DFT results

[PBEsol+SOC] RuCaBa₂O₆ (No. 225) (remark: not the ground state): calculated bandgap energy = 0.00 eV
[GAM] InPt₂U₂ (No. 136): DOS within ~0.4 eV of EF = 1.951 states/eV per atom, spin polarization near the Fermi level = 57.21 %, highest spin magnetic moment among all atomic sites = 2.450 μB
[HSE06 hybrid DFT] (101) Pt₂Rh₄Sc₂B surface (No. 139), thickness t = 4.6 Å (remark: doubtful: it includes the strain energy of another functional's geometry): specific surface energy = 2.08 J/m2
[r2SCAN meta-GGA] Rh₄Nb₄As₃P (No. 6): mean atomic volume = 15.1 Å³ per atom